Computed values

* monoclinic HfO2 (space group No. 14), complex formed by yttrium at the hafnium position and an oxygen vacancy, charge 0, spin 1/2, on the O site with 3 Hf at a mean 2.08 Å, about C1 symmetry, nucleus: O with 3 Hf at 2.10 to 2.26 Å and 1 Y at 2.29 Å, 4.5 Å from the atom with the most spin: r2SCAN on HSE06 geometries (remark: in a test radical the isotropic part was over 25% off the all-electron value) ¹⁷O Fermi contact term -9.61 MHz, anisotropic ¹⁷O hyperfine coupling constant b (A∥ = a + 2b) -3.42 MHz
* alpha-quartz SiO2, complex formed by boron at the silicon position and the copper interstitial, charge -1, spin 1/2, about C2 symmetry, nucleus: O with 2 Si at 1.61 to 1.62 Å, 4.61 Å from the atom with the most spin, mean of 2 alike: DD-PBE0 on HSE06 geometries (remark: this charge is never the stable one) ¹⁷O Fermi contact term -4.03 MHz, anisotropic ¹⁷O hyperfine coupling constant b (A∥ = a + 2b) -1.09 MHz, quadrupolar coupling constant χ of oxygen-17 -4.95 MHz, atomic spin population (Voronoi partitioning) 0.006 electrons
* alpha-quartz GeO2 (space group No. 152), oxygen vacancy, charge +1, spin 1/2, about C1 symmetry, nucleus: O with 2 Ge at 1.74 to 1.77 Å, 1.77 Å from the atom with the most spin, the higher in isotropic coupling's size of 2 such: r2SCAN on HSE06 geometries (remark: this charge is never the stable one; in a test radical the isotropic part was over 25% off the all-electron value) ¹⁷O Fermi contact term -110 MHz, anisotropic ¹⁷O hyperfine coupling constant b (A∥ = a + 2b) -12.6 MHz
* monoclinic ZrO2 (space group P21/c), Fe on Zr's site, charge 0, spin 2, about C1 symmetry, nucleus: O with 1 Fe at 1.82 Å and 2 Zr at 2.15 to 2.20 Å, 1.82 Å from the atom with the most spin: r2SCAN on HSE06 geometries (remark: the ground state is unsure; in a test radical the isotropic part was over 25% off the all-electron value) ¹⁷O Fermi contact term -7.53 MHz, anisotropic ¹⁷O hyperfine coupling constant b (A∥ = a + 2b) 3.79 MHz
* wurtzite ZnO (space group P63mc), N on O's site, charge +1, spin 1, about C1 symmetry, nucleus: O with 4 Zn at 1.96 to 1.99 Å, 3.12 Å from the atom with the most spin: PBEsol on HSE06 geometries (remark: this charge is never the stable one) ¹⁷O Fermi contact term -3.04 MHz, anisotropic ¹⁷O hyperfine coupling constant b (A∥ = a + 2b) -4.08 MHz, quadrupolar coupling constant χ of oxygen-17 -0.59 MHz, atomic spin population (Voronoi partitioning) 0.049 electrons
* beta-Ga2O3 (space group No. 12), copper at the gallium position, charge -1, spin 1/2, on the Ga site with 6 O at a mean 2.00 Å, about C1 symmetry, nucleus: O with 3 Ga at 1.84 to 2.02 Å and 1 Cu at 2.21 Å, 2.21 Å from the atom with the most spin: r2SCAN on HSE06 geometries (remark: in a test radical the isotropic part was over 25% off the all-electron value) ¹⁷O Fermi contact term -11.8 MHz, anisotropic ¹⁷O hyperfine coupling constant b (A∥ = a + 2b) -4.95 MHz
* hafnon (HfSiO4), nitrogen at the oxygen position, charge +2, spin 1/2, about C1 symmetry, nucleus: O with 1 N at 1.41 Å, 1 Si at 1.77 Å and 2 Hf at 2.46 to 2.49 Å, 1.41 Å from the atom with the most spin: DD-PBE0 on HSE06 geometries (remark: a lower, rearranged state exists) ¹⁷O Fermi contact term -15.5 MHz, anisotropic ¹⁷O hyperfine coupling constant b (A∥ = a + 2b) -14.2 MHz, quadrupolar coupling constant χ of oxygen-17 -13.0 MHz, atomic spin population (Voronoi partitioning) 0.066 electrons
* monoclinic InGaZnO4 (space group No. 10), complex formed by silicon at the gallium position and the fluorine interstitial, Ga and Zn ordered in rows, charge +1, spin 1/2, about C1 symmetry, nucleus: O with 1 Ga at 1.87 Å and 2 Zn at 1.96 to 2.05 Å, 2.25 Å from the atom with the most spin: DD-PBE0 on HSE06 geometries (remark: a lower, rearranged state exists) ¹⁷O Fermi contact term -77.3 MHz, anisotropic ¹⁷O hyperfine coupling constant b (A∥ = a + 2b) -53.6 MHz, quadrupolar coupling constant χ of oxygen-17 -4.29 MHz, atomic spin population (Voronoi partitioning) 0.321 electrons
* alpha-Al2O3 (space group No. 167), complex formed by fluorine at the oxygen position and the hydrogen interstitial, charge +1, spin 1/2, about C1 symmetry, nucleus: O with 4 Al at 1.86 to 1.99 Å and 1 H at 1.99 Å, 1.99 Å from the atom with the most spin: HSE06 hybrid DFT (remark: this charge is never the stable one) ¹⁷O Fermi contact term -52.5 MHz, anisotropic ¹⁷O hyperfine coupling constant b (A∥ = a + 2b) -12.7 MHz, quadrupolar coupling constant χ of oxygen-17 2.36 MHz, asymmetry parameter of the electric-field-gradient (EFG) tensor 0.56, atomic spin population (Voronoi partitioning) 0.070 electrons, local s-channel spin population (PAW-sphere projection) 0.006 electrons
* monoclinic HfZrO4 (space group No. 7), complex formed by fluorine at the oxygen position and an oxygen vacancy, polar orthorhombic phase, Hf and Zr in alternate (001) planes, charge 0, spin 1/2, on the O site with 2 Hf and 1 Zr at a mean 2.11 Å and the O site with 2 Hf and 2 Zr at a mean 2.19 Å, about C1 symmetry, nucleus: O with 2 Hf at 2.03 to 2.17 Å and 1 Zr at 2.09 Å, 3.58 Å from the atom with the most spin: DD-PBE0 on HSE06 geometries ¹⁷O Fermi contact term -16.6 MHz, anisotropic ¹⁷O hyperfine coupling constant b (A∥ = a + 2b) -3.58 MHz, quadrupolar coupling constant χ of oxygen-17 1.82 MHz, atomic spin population (Voronoi partitioning) 0.053 electrons